{"formula": "amorphous InGaZnO4 of low density (4.75 g/cm³)", "case": "O atom (bonded to 2 Ga and 1 Zn at 1.81 to 2.00 Å), defect-free, quenched sample 8", "xc": "LAK on r2SCAN geometries", "remark": "such values missed their lab check; a learned potential made the glass", "¹⁷O QCC (C_Q) [MHz]": 4.68}